First-principles data

Formula & Space group & System & Theory & Remark & Result & experiment \\
\hline
Pt2AgZn & Pmmm & - & PET-MAD-S 1.6 (machine-learned potential) & - & shear modulus (Hill average) 41.15 GPa; Young's modulus (Hill average) 113.5 GPa; Poisson's ratio (Hill average) 0.379; longitudinal speed of sound in a polycrystal 3.726 km/s; transverse speed of sound in a polycrystal 1.644 km/s; elastic Debye temperature 222.2 K & - \\
PbSiP2 & R3m & - & GW (G₀W₀@PBE) & - & calculated band gap 0.49 eV & - \\
K$_{6}$MnCl$_{8}$ & Fm$\bar{3}$m, no. 225 & - & GGA-PBE & - & largest spin moment on one atom 4.369 μB & - \\
B2 cobalt monoaluminide & Pm$\bar{3}$m, no. 221 & - & PET-OMAD-S (machine-learned potential) & - & shear modulus (Hill average) 114.7 GPa; Young's modulus (Hill average) 283.7 GPa; elastic constant C11 287.5 GPa; elastic constant C12 126.3 GPa; elastic constant C44 145.2 GPa; Poisson's ratio (Hill average) 0.237 & Young's modulus = 300 GPa \\
YGaAl$_{4}$N$_{6}$ & Cm, no. 8 & +3% biaxial strain in the (100) plane & GGA-PBEsol & - & mean electron effective mass 0.25 electron masses & - \\
InTe & - & sheet, +1% biaxial strain in its plane & HSE & - & calculated smallest direct gap 1.861 eV & - \\
Li (elemental lithium) & Fm$\bar{3}$m, no. 225 & - & GGA-PBE & - & bulk modulus 14 GPa & Li (Im-3m): bulk modulus = 11.6 GPa (300 K) \\
ZrV$_{5}$CN$_{5}$ & P3m1, no. 156 & +2% biaxial strain in the (0001) plane, other dimensions held & revTPSS & - & density of states within about 0.4 eV of the Fermi level 0.466 states/eV per atom & - \\
Co3Ni2Si10 & R-3m & -4.5% biaxial strain in the (11-20) plane & LDA & doubtful & energy relative to the unstrained cell 65.22 meV/atom & - \\
fluorite-type gold dialuminide & - & -0.8% uniaxial strain along [001] & PET-OMat-S (machine-learned potential) & - & lowest optical phonon at the zone centre (negative if imaginary) 200.3 cm⁻¹ & - \\
CuPt-ordered Ga$_{0.5}$Al$_{0.5}$As & - & - & GW (G₀W₀@PBEsol) & - & calculated band gap 1.84 eV & - \\
ZnAl$_{2}$S$_{2}$Se$_{2}$ & Cmm2, no. 35 & - & SevenNet-0+D3(BJ) (machine-learned potential) & without LO-TO splitting & highest zone-center phonon frequency 410 cm⁻¹ & - \\